Simulation summary

formula; system; theory; remark; result
SiCl₄/MoSi₂(112) adsorption system (tetragonal phase, Si-terminated, 16.9 Si/nm² preadsorbed); in-plane cell area 1.24 nm²; rev-vdW-DF2; "the surface itself rearranges; the layer rearranges into a lower form than its reference; the layer has a lower arrangement that the search missed"; "net Bader charge of the adsorbate -0.06 e; adsorption-induced work function change -0.09 eV; wavenumber of the stiffest harmonic adsorbate mode 594 cm^-1"
adsorbed Cl atom on the Si-terminated Mo₃Si(110) surface precovered with 8.9 C atoms/nm²; in-plane cell area 1.35 nm²; rev-vdW-DF2; "the surface itself rearranges; may include a further rebuilding of the surface"; "net Bader charge of the adsorbate -0.75 e; adsorption-induced work function change 0.30 eV; wavenumber of the stiffest harmonic adsorbate mode 325 cm^-1"
Hf(NMe2)4 adsorbed on bare tetragonal W2N(001), of the β-Mo2N type; molecularly adsorbed at 0.68 per nm²; r2SCAN+rVV10; the surface is metastable, as it has a lower form; "net Bader charge of the adsorbate -0.39 e; work function change upon adsorption -1.00 eV"
CHOH adsorbed on Al-terminated D023-ZrAl3(110); -; rev-vdW-DF2; -; "net Bader charge of the adsorbate -1.29 e; Δφ on adsorption at 1.47 nm² per adsorbate 0.34 eV; wavenumber of the stiffest harmonic adsorbate mode 3552 cm^-1"
adsorbed CH on the mixed Ru/Si-terminated (110) surface of CsCl-type RuSi with a precoverage of 14.4 Si atoms per nm²; in-plane cell area 0.97 nm²; rev-vdW-DF2; "the surface itself rearranges; an adsorbed state may be short-lived"; "net Bader charge of the adsorbate -1.90 e; adsorption-induced work function change -0.14 eV; wavenumber of the stiffest harmonic adsorbate mode 2963 cm^-1"
CH₃NC(CH₂)NCH₂ adsorbed on Al/Cu-terminated θ-CuAl₂(101); -; rev-vdW-DF2; -; "net Bader charge of the adsorbate -2.19 e; Δφ on adsorption at 1.41 nm² per adsorbate -0.53 eV; wavenumber of the stiffest harmonic adsorbate mode 3100 cm^-1"
Al(CH3)2 adsorbed on Al/Ir-terminated IrAl(110) precovered with 7.8 CH3 per nm²; 1.02 nm² cell; rev-vdW-DF2; an adsorbed state may be short-lived; "net Bader charge of the adsorbate 0.69 e; adsorption-induced work function change -0.07 eV; wavenumber of the stiffest harmonic adsorbate mode 3029 cm^-1"
SiH2I2 adsorbed on Ni-terminated δ-Ni2Si(100) (axes b < a < c) precovered with 5.7 Cl per nm²; 1.05 nm² cell; rev-vdW-DF2; "an adsorbed state may be short-lived; it may split as it lands"; "net Bader charge of the adsorbate 0.19 e; adsorption-induced work function change -0.11 eV; wavenumber of the stiffest harmonic adsorbate mode 2184 cm^-1"
W(CO)6 adsorbed on bare β-Si3N4(0001); coverage 0.67 per nm², intact; r2SCAN+rVV10; the surface is metastable, as it has a lower form; "net Bader charge of the adsorbate -1.48 e; adsorption-induced vacuum level shift 1.10 eV"
Hf(NH₃)Cl on the Hf/N-terminated (100) surface of HfN; -; rev-vdW-DF2; -; "net Bader charge of the adsorbate 0.07 e; Δφ on adsorption at 1.03 nm² per adsorbate -0.66 eV; wavenumber of the stiffest harmonic adsorbate mode 3403 cm^-1"
adsorbed N₂O on bare Al(111); molecularly adsorbed at 0.91 per nm²; r2SCAN+rVV10; "at best metastable, as a reacted form is lower in r2SCAN+rVV10; some Bader basins are ill defined"; net Bader charge of the adsorbate -2.13 e
Ni(dmap) adsorbed on Al-terminated Ni2Al3(10-11); dmap: 1-dimethylamino-2-propoxide; rev-vdW-DF2; -; "net Bader charge of the adsorbate -2.59 e; Δφ on adsorption at 1.21 nm² per adsorbate -1.04 eV; wavenumber of the stiffest harmonic adsorbate mode 3042 cm^-1"
Mo(CH2CHCHCH2)3 adsorbed on Mo(110) precovered with 9.1 NH per nm²; 1.75 nm² cell; rev-vdW-DF2; "an adsorbed state may be short-lived; the layer has a lower arrangement that the search missed"; "net Bader charge of the adsorbate -1.11 e; adsorption-induced work function change 0.41 eV; wavenumber of the stiffest harmonic adsorbate mode 3101 cm^-1"
adsorbed C₂H₄ on RhAl(110) (mixed Al/Rh termination, AlCl precoverage 5.9 nm⁻²); in-plane cell area 1.01 nm²; rev-vdW-DF2; -; "net Bader charge of the adsorbate -0.16 e; adsorption-induced work function change -0.07 eV; wavenumber of the stiffest harmonic adsorbate mode 3093 cm^-1"
CH₂OH on MeCp-covered Ir(111) (MeCp coverage 1.9 nm⁻²); in-plane cell area 1.61 nm²; rev-vdW-DF2; -; "net Bader charge of the adsorbate -0.16 e; adsorption-induced work function change -0.11 eV; wavenumber of the stiffest harmonic adsorbate mode 3436 cm^-1"
Ti[N(CH3)2]4 adsorbed on the clean (111) surface of Pt; molecularly adsorbed at 0.94 per nm²; r2SCAN+rVV10; the program warned about an electronic state; "net Bader charge of the adsorbate 0.55 e; work function change upon adsorption -2.39 eV"